| Crystal | Symmetry | Theory | Remark | Result |
|---|---|---|---|---|
| cubic Na-Mg-La-Ag compound NaMgLaAg | F-43m | OFR2 | - | volume 25.9 Å³ per atom |
| orthorhombic Ag-Zr-Ta compound AgZrTa | Cmme | PET-OMAD-S (machine-learned potential) | - | GH 19.34 GPa; E_VRH 55.06 GPa; polycrystalline Poisson's ratio ν (Hill average) 0.423; isotropic aggregate VP 3.581 km s⁻¹; polycrystalline transverse sound velocity 1.307 km s⁻¹; θD from the mean sound velocity 166.8 K |
| cubic Au3AsSe4 | P-43m | SevenNet-0 (machine-learned potential) | - | lowest zone-centre optic mode frequency (negative when imaginary) -27.55 cm^-1 |
| rhombohedral Ca4As2ClI | R-3m | LDA | - | volume 26.9 Å³ per atom |
| monoclinic cesium rubidium indium bromide (CsRb2InBr4) | P2/m | HSE | - | calculated bandgap 4.08 eV |
| orthorhombic Co4La2B2SiGe | Amm2 | PET-OMat-S (machine-learned potential) | - | heat of formation -0.52 eV/atom |
| L12 MnNi3 | - | GGA-PBEsol | - | lowest zone-centre optic mode frequency (negative when imaginary) 221.2 cm^-1 |
| Ga5P4Sb | I-4m2 | HSE | without LO-TO splitting | highest Γ-point phonon frequency 379 cm^-1 |